Within DFT (r2SCAN), an O atom (bonded to 1 In, 1 Ga and 1 Zn; to 1 In, 1 Ga and 2 Zn without the defect; 2.58 Å from the defect) at an O vacancy holding one H (charge -1; as H on metal; the missing O was bonded to 3 In and 1 Zn; nearest metals In at 2.1 Å, Zn at 2.3 Å, In at 2.5 Å, In at 2.8 Å and Ga at 3.0 Å) in InGaZnO4 in the amorphous state (remark: such values missed their lab check; a learned potential made the glass; it may ionize in a larger cell; metals trap two of the electrons, and in HSE06 such forms are almost never as stable as charge +1; includes a lasting rearrangement of the glass) is found to have a C_Q (e²qQ/h) of ¹⁷O of 5.10 MHz and an electric field gradient asymmetry parameter of 0.43.